SevenNet-l3i5 (machine-learned potential) gives an Al-for-Pt substitution ($\mathrm{Al_{Pt}}$) (next to 12 Pt) in Pt$_7$Pd [#225] (1 in 28) a substitution energy of -2.84 eV.

PET-MAD-S 1.6 (machine-learned potential) gives S substituting for B in MoAlB4 [Immm] (1 in 16) a substitution energy of 3.82 eV.